Simulation summary

compound, symmetry, system, functional, remark, result
tetragonal SrTiO3, I4/mcm, "Pd on Ti's site, charge -1, spin 1/2, about C1 symmetry, nucleus: O with 1 Ti at 1.88 Å, 1 Pd at 2.01 Å and 4 Sr at 2.67 to 2.86 Å, 2.01 Å from the atom with the most spin", PBEsol on HSE06 geometries, some of the distortion may be the host's own, isotropic ¹⁷O hyperfine constant A_iso -19.9 MHz; ¹⁷O anisotropic HFCC A_aniso (A∥ = A_iso + 2A_aniso) -3.73 MHz; nuclear quadrupole coupling constant of ¹⁷O -4.78 MHz; atomic spin population (Voronoi partitioning) 0.022 electrons
a-SiO2 with an areal fluorine density of 4.1×10¹⁴ cm⁻², -, "ligand transfer F* + Ga(CH3)3 → CH3* + GaF(CH3)2, which hands CH3 to a top Si atom (originally bonded to 3 O and 1 F), in-plane supercell area: 1.45 nm2", ωB97M-V//r2SCAN+rVV10 with a CCSD(T) cluster correction, "r2SCAN+rVV10 missed its lab check on barriers; one patch of a glass that a learned potential made; the surface is metastable, as it has a lower form", "activation barrier relative to the adsorbed state 1.54 eV; energy of the transition state relative to the isolated reactants 0.92 eV; activation energy of the reverse reaction, measured from the adsorbed products 1.33 eV; maximum energy climb along the path through desorption, from any state to a later one 1.54 eV"
amorphous Si3N4 surface terminated with 4.3 NH2 and 4.3 NH per nm², -, "etch step (*N)3Si(NH2) + HF(g) + NH3(g) → (*N)3SiF + NH3(g) + NH3(g) (HF replacing NH2, with NH3 as the proton's relay), initial d(Si-N) = 1.73, 1.73, 1.79, 1.79 Å at the reacting Si, 1.73 Å bond broken, cell area 1.16 nm²", HSE06-D3(BJ)//r2SCAN+rVV10, "not checked against measurements; a proton is already shared or passed in the adsorbed state; one patch of a glass that a learned potential made; one site of one small amorphous model; the surface is metastable, as it has a lower form", E(slab with both reactants co-adsorbed) − E(slab) − ΣE(isolated molecules) -1.47 eV
amorphous gallium zinc oxide with an atomic Ga:Zn ratio of 1:2, -, "Ga atom (bonded to 4 O; 3.85 Å from the defect) at an O vacancy holding one H (charge -1; as H on metal; the missing O was bonded to 1 Ga and 2 Zn; nearest metals Zn at 1.4 Å, Ga at 1.6 Å, Zn at 2.3 Å, Zn at 3.2 Å and Zn at 3.3 Å)", LAK on r2SCAN geometries, "such values missed their lab check; a learned potential made the glass; metals trap two of the electrons, and in HSE06 such forms are almost never as stable as charge +1", NQCC C_Q for Ga-71 -10.9 MHz
"PH3 adsorbed on H-terminated Ge(111), with one H on each top Ge atom", -, "molecular adsorption, coverage 0.80 nm⁻²", r2SCAN+rVV10, -, energy cost of deforming the surface to its adsorbed geometry 0.01 eV; deformation energy of the adsorbate 0.00 eV; interaction energy of the deformed adsorbate and surface -0.14 eV; non-local dispersion part of the adsorption energy -0.11 eV; change in zero-point energy upon adsorption 0.03 eV; maximum adsorbate vibrational wavenumber (harmonic approximation) 2399 cm^-1
"reduction half-reaction of [TeO2F(OH)3]²⁻ in aqueous solution, [TeO2F(OH)3]²⁻ + 2 H⁺ + 2 e⁻ → [TeO2F(OH)]²⁻ + 2 H2O", -, -, LC-ωPBE-D3(BJ)/SMD//B3LYP-D4 with no outer waters, the same calculation in ωB97M-V/SMD missed its lab check; the method's mean absolute error on like measurements is 0.44 V, standard reduction potential vs. SHE 0.96 V
molybdenum, Im-3m, "Si-Cl complex formed by replacing two Mo atoms with one Si and one Cl, supercell size: 108 sites", DFT (r2SCAN), "not checked against measurements; may not be converged with the k-mesh; only an order of magnitude, with no vibrational entropy", "base-10 logarithm of the mass-action constant for pair formation at 100 °C (dilute solution, concentrations per host atom) 1.6; base-10 logarithm of the mass-action constant for pair formation at 400 °C (dilute solution, concentrations per host atom) 1.3"
amorphous phase of In-Ga-Zn-O with 2:3:1 cation stoichiometry, -, "In atom (bonded to 4 O and 1 H; to 5 O without the defect; 1.93 Å from the defect) at an O vacancy holding two H (charge +2; as one H on metal and a hydroxyl; the missing O was bonded to 1 In and 2 Ga; nearest metals Ga at 1.9 Å, In at 1.9 Å, Ga at 3.1 Å, Ga at 3.2 Å and Ga at 3.6 Å)", LAK on r2SCAN geometries, "such values missed their lab check, which had only other elements; a learned potential made the glass; includes a lasting rearrangement of the glass", QCC C_Q for In-115 217 MHz
rock-salt CaO supercell with 2 of its 16 Ca atoms replaced by Mg, -, "one quasi-random cell, stress-free, space group Fmmm, pseudocubic axes a ≤ b ≤ c", DFT (PBEsol), the same calculation in r2SCAN+rVV10 missed its lab check, a-axis soft-mode frequency 199 cm^-1; soft-mode frequency ωs in the b direction 188 cm^-1; soft-mode frequency along the c axis 188 cm^-1; a-axis soft-mode contribution normalized to the a-axis ionic dielectric constant 0.38; b-axis soft-mode contribution normalized to the b-axis ionic dielectric constant 0.13; fractional soft-mode contribution to ε_ion along c 0.13
sapphire (alumina), -, "point defect Te_O, net spin moment: 0 μB for charge +4, 1 μB for charge +3", DD-r2SCAN, it has rearranged away from the named sites; one charge is never the lowest (negative U); an unsure charge correction; such values missed their lab check, "spectral width of the emission at T = 0 K (e⁻ capture, initial q = +4) 0.67 eV; emission FWHM at 0 K for hole capture in charge state +3 0.68 eV"
the aqueous cleavage of the W-O bond of WO2(OH)-OWO2OH (a cluster model of WO3) by water, -, "3 further explicit waters, in pure water, hydrolysis", ωB97M-V/SMD//B3LYP-D4, "this method missed its lab check; includes the metal's uptake of water; the metal may hold too few waters; forms with a further bridge, which can be much lower, were left out", "relative Gibbs energy of the pre-reactive complex (25 °C, separated reactants as zero) -47.4 kJ/mol; relative Gibbs free energy of the W–O cleavage TS at 25 °C (separated reactants = 0) -12.1 kJ/mol; free energy of the product complex with respect to the isolated reactants at 25 °C -15.9 kJ/mol"
W substituted at the Zr position in non-crystalline Ni50Zr50, -, site average, DFT (r2SCAN), not checked against measurements; a learned potential made the glass; only 2 sites gave a value, energy of substitution with W and Zr chemical potentials taken from the bulk elements 1.09 eV
CN/θ-CuAl2(101) (Al/Cu-terminated), -, periodic surface cell of 1.41 square nanometres, r2SCAN+rVV10//rev-vdW-DF2, not checked against measurements; the surface itself rearranges, "average formation energy ΔE_form per adsorbed species at 4.3 adsorbates/nm², with gaseous CH4, NH3 and H2 as references 2.54 eV"
m-hafnium oxide, -, "v_O–N_O complex, first O site 3-coordinate by Hf, mean 2.08 Å, second O site 3-coordinate by Hf, mean 2.08 Å, spin-only moments 0 μB (charge +3) and 1 μB (charge +2), charge +3 in a higher-lying local minimum", HISS, "a lower electronic state was found; one charge is never the lowest (negative U); the carrier changes its orbital on the way; one vibration describes it poorly; such barriers missed their lab check, and real ones can be far lower", Marcus activation energy for electron capture by the defect in charge state +3 0.20 eV
amorphous solid Mo54N36O10, -, liquid-quenched, r2SCAN on PBEsol geometries, not fully relaxed; a learned potential made the glass, estimated proportion of the projected density of states (PDOS) at EF due to Mo 90 %; estimated proportion of the projected density of states (PDOS) at EF due to N 7 %; estimated proportion of the projected density of states (PDOS) at EF due to O 2 %
the gas-phase protolysis PtH2F4 + H2 → PtH3F3 + HF, -, -, r2SCAN-D4//ωB97X-D3(BJ), "the same calculation in ωB97M-V missed its lab check on transition metals' reaction enthalpies; a species has a lower, rearranged form; strong spin-orbit coupling is left out", enthalpy of reaction at 298 K 179.0 kJ/mol
"I atom transfer from adsorbed SiFI3 to the Si-terminated Mo5Si3(110) surface, leaving SiFI2*", -, -, harmonic transition-state theory on RPBE//rev-vdW-DF2, -, "300 °C reverse rate constant per site at unit coverages, log10(k/s⁻¹) -0.1; log10 γ at 300 °C, γ = reaction probability per gas-surface collision -9.6"
"the aqueous conversion of [V(C3H2O4)(H2O)4]⁺ (octahedral, triplet, ligand bound by 2 carboxyl O) to [V(C3H3O4)(OH)(H2O)3]⁺ (octahedral, triplet, ligand bound by 2 carboxyl O, protonated at carboxyl O)", -, "balanced by liquid water; ligand, in any protonation state: malonate", r2SCAN-D4/SMD//B3LYP-D4 with no outer waters, not checked against measurements, standard Gibbs energy change at 25 °C 9.6 kJ/mol
amorphous indium gallium oxide with an atomic In:Ga ratio of 1:1, -, "Ga atom (bonded to 4 O; 3.78 Å from the defect) at interstitial H (charge -1; as H on metal; nearest metals Ga at 1.5 Å, In at 2.3 Å, Ga at 3.2 Å, In at 3.3 Å and Ga at 3.3 Å)", HSE06 on r2SCAN geometries, such values missed their lab check; a learned potential made the glass; usually not the lowest form at this charge, NQCC C_Q for Ga-71 -10.1 MHz
adsorbate-free Co(0001), -, "Cl atom (bonded to Al, and to 2 Co of the surface) of intact adsorbed AlMe2Cl, adsorbed at an areal density of 1.19/nm²", PBEsol ΔSCF on r2SCAN+rVV10 geometries, "not checked against measurements; partly dissociated, with a bond stretched by over 18%; at best metastable, as a reacted form is lower", "core-level Cl 2p3/2 binding-energy shift (relative to Cl bonded to Al in gaseous AlMe2Cl, after adding the adsorbate-free surface's work function) -1.47 eV"
Si46N32C26H28 model of a-SiCN:H at 21 at% H, -, "reaction Si-N + HCl → Si-Cl + H-N of one molecule with one Si-N bond, at one 1.79 Å bond picked for a low product, with the attacked Si bonded to 1 H and 3 N, and the leaving N to 3 Si at angles of 89° and 120° to the bond, with the molecule beside it, before it reacts", r2SCAN+rVV10, the glass is a bond-switching model, q_Bader(attacked Si) 2.97 e; net Bader charge on the departing N -2.31 e; Bader charge on the Cl atom of the molecule -0.48 e; net Bader charge on the transferring H 0.40 e
LiAl, Fd-3m, rearranged defect that replaces one Al with N, RPBE + defect scattering theory, not checked against measurements, "residual resistivity increase per at.% of defects, dilute limit 140 μΩ cm per at.%"
aqueous half-reaction [TiOF2(OH)2]²⁻ + H2O + H⁺ + e⁻ ⇌ [TiF2(OH)3(H2O)]²⁻, -, -, LC-ωPBE-D3(BJ)/SMD//B3LYP-D4 with no outer waters, the same calculation in ωB97M-V/SMD missed its lab check; the method's mean absolute error on like measurements is 0.44 V, standard reduction potential vs. SHE -0.78 V
a-HfO2/a-In3GaZn2O8 stack, -, "interstitial H (charge +1; 3.2 Å into the amorphous In3GaZn2O8 from the interface; nearest its centre are H at 0.0 Å, O at 1.0 Å and O at 1.6 Å) in a stack", PBEsol on HSE06 geometries, atoms' shifts narrowly missed their lab check; one small model of the interface, "In 3d ΔBE due to the defect (initial state, single atom, r = 2.8 Å from the defect centre) 0.24 eV; O 1s ΔBE due to the defect (initial state, single atom, r = 2.9 Å from the defect centre) 0.25 eV; O 1s ΔBE due to the defect (initial state, single atom, r = 3.0 Å from the defect centre) 0.13 eV; In 3d ΔBE due to the defect (initial state, single atom, r = 3.0 Å from the defect centre) 0.19 eV; O 1s ΔBE due to the defect (initial state, single atom, r = 3.1 Å from the defect centre) 0.16 eV; Hf 4f ΔBE due to the defect (initial state, single atom, r = 3.3 Å from the defect centre) 0.14 eV"
iridium interstitial in amorphous Ta2O5, -, "charge state q = 0, lowest-energy site per supercell, averaged over supercells", DFT (r2SCAN), this method missed its lab check; a learned potential made the glass, distance between Ir and the closest atom 1.96 Å
CuAu-ordered Ga0.5Al0.5As, P-4m2, "point defect Nb_Ga, ordered alloy, elemental reference states for all atomic chemical potentials", hybrid DFT (HSE06), a hybrid suits this metal reservoir poorly; not checked against measurements, formation energy ΔEf with the Fermi level at the center of the bandgap 1.77 eV; lowest-formation-energy charge state at midgap 0.00 e; formation energy in the +1 charge state with the Fermi level at the valence band maximum 1.26 eV; formation energy in the 0 charge state with the Fermi level at the valence band maximum 1.77 eV
cubic gallium phosphide, -, "point defect Pt_Ga, charge +1, spin 1, about Cs symmetry, nucleus: Ga with 4 P at 2.35 to 2.38 Å, 3.86 Å from the atom with the most spin, mean of 2 alike", PBEsol on HSE06 geometries, "the ground state is unsure; rough, as it's sensitive to the k-mesh; the isotropic part lacks core polarization", isotropic hf interaction constant a of ⁶⁹Ga 38.0 MHz; Ga-69 dipolar hyperfine constant A_dip (A∥ = A_iso + 2A_dip) 3.53 MHz
initial intermediate of In-P bond oxidation by H2O2 in the InP cluster In(OH)2(H2O)-PH2 in water, -, "no further explicit waters, etchant at 1 mol/L, multistep oxidation; at this point: with the bond whole and no new group other than water on the metal", ωB97M-V/SMD//B3LYP-D4, -, In–P(leaving group) Wiberg bond index 0.57; IAO charge on the central In atom 1.52 e; IAO charge q(P) of the leaving atom 0.23 e
reaction Co(Me-amd)2(g) + 4 SiH3Cl(g) → CoSi2(s) + 2 CH3CHNCH3(g) + 2 SiCl2(g) + 2 HCN(g) + 7 H2(g), -, "Me-amd: N,N'-dimethylacetamidinate", ωB97M(2) with measured sublimation enthalpies and rev-vdW-DF2's formation energy of the solid, the same calculation in ωB97M-V missed its lab check, ΔHr at 298 K 3.22 eV
beta-Ga2O3, C2/m, "Ca on Ga's site next to a vacancy of Ga, on the Ga site with 4 O neighbours at a mean 1.84 Å and the Ga site with 6 O neighbours at a mean 2.00 Å, net spin 0 μB at charge -2 and 1 μB at charge -3, in a metastable form at charge -2", hybrid DFT (HSE06), one charge is never the lowest (negative U); may be a broken-symmetry spin state; the pair isn't bound at some charges; an unsure charge correction, ε(−3/−2) − Ev 1.67 eV; Ec − ε(−3/−2) 2.54 eV
the gas-phase ligand exchange Hf(CH3)3I + Al(CH3)3 → Hf(CH3)4 + Al(CH3)2I, -, -, collision-limit rate theory on CCSD(T)//ωB97X-D3(BJ), "not checked against measurements; no saddle was found, and the real rate may be far lower", "log10 rate constant (upper bound, cm3 molecule-1 s-1, 100 °C, high-P limit) -15.3; log10 rate constant (upper bound, cm3 molecule-1 s-1, 200 °C, high-P limit) -14.0; log10 rate constant (upper bound, cm3 molecule-1 s-1, 300 °C, high-P limit) -13.1; log10 rate constant (upper bound, cm3 molecule-1 s-1, 400 °C, high-P limit) -12.5"
"bromine-modified Y2O3(111) (bixbyite, bare starting surface, 3.1 substitutions/nm², each replacing one O with 2 Br)", -, "removal of one surface atom as YBr3(g), in-plane supercell area: 1.94 nm2", r2SCAN+rVV10, "not checked against measurements; a rebuilt layer, which a real surface needn't reach; an upper bound", "removal energy at the easiest site found, with any ligands taken from the surface 7.49 eV"